{"compound": "trigonal NaScS2", "space_group": "P-3m1, no. 164", "method": "SCAN", "volume [Å³/atom]": 20.3}
{"compound": "tetragonal Mg2HfZn3", "space_group": "P4/mmm, no. 123", "method": "r2SCAN meta-GGA", "density of states within about 0.2 eV of the Fermi level [states/eV per atom]": 0.361}